Simulation summary

With DFT-r2SCAN, we obtain for Gd₄LiPd₂Sb [I4/mcm] a density of 8.05 g/cm³, an energy above competing phases of 32 meV/atom, a cohesive energy of 4.33 eV/atom and a states at Fermi level of 0.60 per eV per atom.